Simulation summary

According to PBE, the (11$\bar{2}$0) facet of trilithium arsenide (Li$_3$As) in P6/mmm (11.3 Å thick) has an E$_{vac}$ − E$_{CBM}$ of 3.10 eV. At the RPBE level, the (11$\bar{2}$0) facet of zinc tin nitride (ZnSnN$_2$) in P3m1 (3.4 Å thick) shows an E$_{vac}$ − E$_{CBM}$ of 4.05 eV.